RPBE run on P diffusion along the coincidence interface of Rh(111) with Al-terminated α-Al2O3(0001), matched at 3:1 surface cells, rotated by 30°, Al2O3 strained by -2.2% and -2.2% (remark: the same calculation in r2SCAN missed its lab check; an idealized interface; the cell's two interfaces act on each other across the thin layer) finished: diffusion barrier of the P_RhV_Rh pair along [-101] = 0.74 eV, diffusion barrier of the P_RhV_Rh pair along [1-21] = 0.74 eV, P interstitial(cy) migration barrier along [-101] = 0.80 eV, P interstitial(cy) migration barrier along [1-21] = 0.80 eV
PBEsol run on P diffusion along the Σ9 (221)[1-10] STGB in fcc Rh (remark: the same calculation in r2SCAN missed its lab check) finished: diffusion barrier of the P_RhV_Rh pair along [1-10] = 0.66 eV, diffusion barrier of the P_RhV_Rh pair along [11-4] = 1.57 eV, P interstitial(cy) migration barrier along [1-10] = 0.80 eV